Computed values

We ran r²SCAN on LiNbPt2 in P4/mmm (+1% biaxial strain in the (001) plane) and found that its out-of-plane strain ε⊥ for the (001) orientation is -1.252 %.